Within harmonic transition-state theory on rev-vdW-DF2, the reaction Ni(Me-amd)* → Ni* + Me-amd* on Al/Ni-terminated NiAl(110) precovered with 4.3 CN per nm² (0.94 nm² cell, Me-amd: N,N'-dimethylacetamidinate) (remark: this method missed its lab check on clean surfaces' barriers; the layer rearranges into a higher form than its reference, and a lower one may exist; the saddle has no imaginary mode on a rigid slab; the search may have missed a lower arrangement of the layer) is found to have a log₁₀(k_−1/s⁻¹), reverse step, per site with θ = 1 for each reacting adsorbate, T = 300 °C of 6.8. Within PBE0-D3(BJ)//ωB97X-D3(BJ), gaseous Ta(O)H(OiPr)2 (name: hydridodiisopropoxooxotantalum) (remark: not checked against measurements; the ion is at best metastable) is found to have a negative-ion vertical detachment energy of 0.87 eV. Within HSE06-D3(BJ) on r2SCAN+rVV10 geometries, an AbA AcB-stacked antiparallel heterobilayer of ZrS2 on H-MoTe2 (stacking written from the bottom layer up, anion sites capitalized, lattice mismatch fully accommodated by strain) (remark: not checked against measurements; sensitive to the layer spacing, which this method didn't relax) is found to have a relative energy with respect to AbA BaC stacking of 116.86 meV per unit cell. Interstitial Rh in monoclinic HfO2 in P21/c (charge +1) was studied in DFT-r2SCAN (remark: such values missed their lab check, which had only other elements; the frozen core may make Hf's shifts 10 to 20% too large), where its Hf 4f binding-energy shift from the defect-free crystal in the initial-state approximation (average of 2 atoms 2.5 Å from the defect center) equals 0.19 eV, its Hf 4f binding-energy shift from the defect-free crystal in the initial-state approximation (average of 2 atoms 2.9 Å from the defect center) equals 0.41 eV and its Hf 4f binding-energy shift from the defect-free crystal in the initial-state approximation (average of 2 atoms 3.3 Å from the defect center) equals 0.27 eV. Within ωB97M-V/C-PCM//B3LYP-D4, Ga-O bond breaking by HF(aq) plus H3O⁺(aq) in Ga2O3 modeled as a Ga(OH)F(H2O)-OGa(OH)2(H2O) cluster (3 more waters included explicitly, 1 mol dm⁻³ etchant with its components already associated, metal first takes up the new ligand) (remark: this method missed its lab check; includes the metal's uptake of water; the metal may hold too few waters; forms with a further bridge, which can be much lower, were left out) is found to have a relative Gibbs energy of the pre-reactive complex (25 °C, separated reactants as zero) of -34.7 kJ/mol, a Gibbs free energy of the first transition state (Ga-F bond formation) relative to the separated reactants at 25 °C of -24.5 kJ/mol, a ΔG(separated reactants → intermediate) at 25 °C, with the bond still intact and a new ligand other than water on the metal of -90.2 kJ/mol, a ΔG‡ of the second TS (Ga–O scission with H transfer, 25 °C) measured from the separated reactants of -18.1 kJ/mol and a G(product complex) − G(separated reactants) at 25 °C of -41.2 kJ/mol. Within vdW-DF2, HNEt2 adsorbed on bare cubic TaN(100), distorted (coverage 0.65 per nm², intact) (remark: the same calculation in r2SCAN+rVV10 missed its lab check; the thin slab distorts; the surface is metastable, as it has a lower form) is found to have an adsorption energy (negative if bound) of -1.22 eV. An O atom (bonded to 1 In and 3 Ga; to 1 In and 2 Ga without the defect; 3.73 Å from the defect) at interstitial H (charge +1; as a hydroxyl; nearest metals Zn at 2.5 Å, In at 2.6 Å, Ga at 3.0 Å, In at 3.0 Å and In at 3.2 Å) in amorphous InGaZnO4 (a-InGaZnO4) was studied in LAK on r2SCAN geometries (remark: such values missed their lab check; a learned potential made the glass; includes a lasting rearrangement of the glass), where its C_Q (e²qQ/h) of ¹⁷O equals 2.68 MHz. A C_{Ti} center in anatase TiO2 in I4_1/amd was studied in r2SCAN with HSE06 band edges (remark: such peaks were too low in GaN), where its emission maximum assuming radiative electron capture by a center of charge +1 equals 1.67 eV.